Simulation summary

r²SCAN predicts that the barium iridium oxide BaIrO4 [P-1] has a distance to the next valence band of its spin of 0.00 eV.
r²SCAN predicts that the calcium plutonium nitride Ca5PuN4 [C2/m] has a distance to the next valence band of its spin of 0.03 eV.
r²SCAN predicts that SrMnPoO6 [P312] has a distance to the next valence band of its spin of 0.07 eV.
r2SCAN+U gives the chromium vanadium oxide CrVO3 [P-1] a distance to the next valence band of its spin of 0.03 eV.
r2SCAN+rVV10 gives the potassium neodymium protactinium selenide K2Nd2PaSe6 [C2/m] a distance to the next valence band of its spin of 1.77 eV and a distance to the valence top of the other spin of 1.77 eV.
r²SCAN gives the potassium lithium copper fluoride K3Li2CuF8 [P-3m1] a distance to the next valence band of its spin of 0.00 eV.
r2SCAN+rVV10 gives the barium osmium chloride BaOsCl6 [R-3m] a distance to the next valence band of its spin of 0.46 eV.
r2SCAN+U gives the barium gadolinium uranium oxide Ba2GdUO6 [C2/m] a distance to the next valence band of its spin of 1.15 eV and a distance to the valence top of the other spin of 1.33 eV.